Simulation summary

r2SCAN run on ordered Ge0.875Si0.125 [#215] finished: theoretical density = 4.96 g/cm3, formation energy with respect to competing phases = 3 meV per atom, cohesive energy = 3.97 eV/atom
r2SCAN run on AlGa3CuNi3 [#146] finished: theoretical density = 7.96 g/cm3, formation energy with respect to competing phases = 56 meV per atom, cohesive energy = 4.12 eV/atom, N(EF) = 0.21 per eV per atom
r2SCAN run on AlPd2NiSi2 [#62] finished: theoretical density = 7.01 g/cm3, formation energy with respect to competing phases = 84 meV per atom, cohesive energy = 4.86 eV/atom, N(EF) = 0.22 per eV per atom
r2SCAN run on Mn3BaO6 [#12] finished: theoretical density = 5.76 g/cm3, formation energy with respect to competing phases = 49 meV per atom, cohesive energy = 5.18 eV/atom, N(EF) = 0.15 per eV per atom
r2SCAN run on NbTi4N5 [#87] finished: theoretical density = 6.04 g/cm3, formation energy with respect to competing phases = 39 meV per atom, cohesive energy = 6.69 eV/atom, N(EF) = 0.35 per eV per atom
r2SCAN+rVV10 run on Mg2ZnO3 [Immm] finished: theoretical density = 4.80 g/cm3, formation energy with respect to competing phases = 22 meV per atom, cohesive energy = 4.86 eV/atom
r2SCAN run on Hf3GeSi2O12 [I41/a] finished: theoretical density = 7.96 g/cm3, cohesive energy = 6.88 eV/atom
r2SCAN+rVV10 run on FeSb8B7F64 [#8] finished: theoretical density = 3.77 g/cm3, formation energy with respect to competing phases = 50 meV per atom, cohesive energy = 4.20 eV/atom
r2SCAN+rVV10 run on Mn2Cd13Hg16Li4Se32 [#35] finished: theoretical density = 6.59 g/cm3, formation energy with respect to competing phases = 54 meV per atom, cohesive energy = 2.45 eV/atom, N(EF) = 0.08 per eV per atom
r2SCAN+rVV10 run on OsGe2 (osmium digermanide) [#12] finished: theoretical density = 11.93 g/cm3, formation energy with respect to competing phases = -18 meV per atom, cohesive energy = 5.65 eV/atom, N(EF) = 0.09 per eV per atom; vs experimental value: density = 11.9 g/cm³ (monoclinic, X-ray density)
OFR2 run on NiAsP [#198] finished: theoretical density = 6.30 g/cm3, N(EF) = 0.16 per eV per atom
r2SCAN run on La5Ca5Ge6 [#38] finished: theoretical density = 4.72 g/cm3, formation energy with respect to competing phases = 23 meV per atom, cohesive energy = 4.15 eV/atom, N(EF) = 0.31 per eV per atom